Compound	Case	Method	Remark	Mo-O bond length within the adsorbate [Å]
MoOBr2/Si-terminated Mo3Si(110) with an O precoverage of 11.8 nm⁻²	cell cross-section 1.35 nm^2	rev-vdW-DF2	the surface itself rearranges; the layer rearranges into a higher form than its reference, and a lower one may exist; the layer has a lower arrangement that the search missed	1.89